Within DFT (PBEsol), a neutral In vacancy in Ag6ZnIn (space group P4/mmm) (32-atom cell, from the pure elements) (remark: doubtful: it includes the strain energy of another functional's geometry) is found to have a formation energy of 1.62 eV.